DFT results

[HSE06] Be₃As₄Se (space group P4̄m2, tetragonal): theoretical least direct gap = 0.73 eV
[r²SCAN] K₄FeTe₃ (potassium iron telluride) (space group Pnma, orthorhombic): theoretical least direct gap = 1.69 eV
[r2SCANh] K₂Cu₃O₄ (potassium copper oxide) (space group C2/m, monoclinic): theoretical least direct gap = 2.19 eV, density = 4.90 g/cm³, energy above competing phases = 101 meV/atom
[r2SCAN+U] Mn₃TeO₆ (space group R3, rhombohedral): theoretical least direct gap = 1.53 eV
[r2SCAN+rVV10] GeTa₂O₇ (space group C2, monoclinic): theoretical least direct gap = 4.21 eV
[r²SCAN] Ni₂AlZr₂N₅ (nickel aluminum zirconium nitride) (space group P3m1, trigonal): theoretical least direct gap = 0.57 eV
[HSE06] Mg₅Be₇As₈ (magnesium beryllium arsenide) (space group C2/m, monoclinic): theoretical least direct gap = 1.74 eV
[r²SCAN] Al₂WN₄ (aluminum tungsten nitride) (space group I4̄2d, tetragonal): theoretical least direct gap = 2.66 eV